First-principles data

Crystal  Space group  Case  Method  Isotropic ¹⁷O hyperfine coupling a [MHz]  Axial ¹⁷O hyperfine coupling b (A∥ = a + 2b) [MHz]  Quadrupole coupling eQVzz/h of ¹⁷O [MHz]  Net spin on the atom (in its Voronoi cell) [electrons]
wurtzite ZnO  P63mc  Cu on Zn's site next to Si on Zn's site, charge +2, spin 1/2, about C1 symmetry, nucleus: O with 4 Zn at 1.96 to 1.98 Å, 4.88 Å from the atom with the most spin  PBEsol on HSE06 geometries  -1.81  -1.82  -0.40  0.011